crystal  system  theory  remark  core-level C 1s binding-energy shift (relative to C bonded to 3 H and Si in gaseous SiMe3(NHSiMe3)) [eV]
dried amorphous SiO2, with strained, exposed Si and 1.4 free OH per nm²  C atom (bonded to 3 H and Si; C-Si 1.85 Å) of intact adsorbed SiMe3(NHSiMe3), coverage 0.69 per nm²  PBEsol ΔSCF on r2SCAN+rVV10 geometries  not checked against measurements; one small patch, and a learned potential made the glass; the surface is metastable, as it has a lower form  0.18